monoclinic K3Lu3Se2S4 in C2/m was studied in PBEsol+D3(BJ), where its theoretical electronic band gap equals 2.16 eV.
tetragonal ordered ZrTiGe0.5Si0.5 in P4mm was studied in DFT-HSE06, where its theoretical electronic band gap equals 0.00 eV.
Within DFT (LDA), hexagonal GaS in P63/mmc is found to have a theoretical electronic band gap of 0.00 eV. As measured, GaS (phase not stated) has a band gap of 2.5 eV (indirect, bulk).
Within PBEsol+D3, orthorhombic ordered AlP0.6As0.4 in Imm2 (at 1 GPa) is found to have a theoretical electronic band gap of 1.26 eV.
hexagonal BCl3 in P63/m (at 4 GPa) was studied in HSE06+D3, where its theoretical electronic band gap equals 5.61 eV.
Within r²SCAN+D3(BJ)-ATM, trigonal Li2TiN2 in P-3m1 (+2.4% strain applied along the [1-100] axis) is found to have a theoretical electronic band gap of 1.14 eV.
Within DFT-HSE06, rhombohedral Au6TeSe6 in R-3m is found to have a theoretical electronic band gap of 0.00 eV.
monoclinic Ba4RhAsCl2 in P2/m was studied in DFT-HSE06, where its theoretical electronic band gap equals 1.22 eV.
Within WC, alpha-NaFeO2-type SrHfN2 ((0001)-plane biaxial strain: -1%) is found to have a theoretical electronic band gap of 0.18 eV.
rhombohedral LaBiRuAlO6 in R3 (at 6 GPa) was studied in PBEsol+DMFT, where its theoretical electronic band gap equals 0.74 eV.
Within GAM, Ba3Sr2SnS6 in C2 is found to have a theoretical electronic band gap of 2.36 eV.
tetragonal AgAlSiSe4 in I-4 was studied in HISS, where its theoretical electronic band gap equals 3.36 eV.